compound & symmetry & functional & result \\
\hline
Ce$_6$Pt$_{11}$In$_{14}$ & C2/m, No. 12 & r²SCAN & mean Bader basin volume (Ce) 21.1 Å³; mean Bader basin volume (Pt) 25.0 Å³; mean Bader basin volume (In) 19.4 Å³ \\
Sc$_2$CoSi$_2$ & C2/m, No. 12 & r²SCAN & mean Bader basin volume (Sc) 11.3 Å³; mean Bader basin volume (Co) 15.5 Å³; mean Bader basin volume (Si) 21.1 Å³ \\
La$_4$N$_2$Te$_3$ & C2/m, No. 12 & r2SCAN+rVV10 & mean Bader basin volume (La) 22.8 Å³; mean Bader basin volume (N) 16.9 Å³; mean Bader basin volume (Te) 44.4 Å³ \\
Sc$_6$Mg$_5$Sb & Cmmm, No. 65 & r²SCAN & mean Bader basin volume (Sc) 17.4 Å³; mean Bader basin volume (Mg) 24.3 Å³; mean Bader basin volume (Sb) 43.1 Å³ \\